DFT results

the reaction CH3OH* → CH3* + OH* on Rh(211) precovered with 1.7 (Cp) per nm² (simulation cell of 1.78 nm² in the surface plane) was studied in rev-vdW-DF2 (remark: this method missed its lab check on clean surfaces' barriers; the layer rearranges into a higher form than its reference, and a lower one may exist; the search may have missed a lower arrangement of the layer; the clean surface's cell may differ in width), where its transition-state energy relative to that on the clean surface, both referenced to the gas phase equals 0.36 eV.
H2O* → OH* + H* on Ru(10-15) with 1.2 2,3-dimethylbutadiene molecules per nm² preadsorbed (1.69 nm² cell, dmbd: 2,3-dimethylbutadiene) was studied in optB88-vdW//rev-vdW-DF2 (remark: the same calculation in rev-vdW-DF2 missed its lab check on clean surfaces' barriers; the clean surface's cell may differ in width), where its transition-state energy relative to that on the clean surface, both referenced to the gas phase equals 0.00 eV.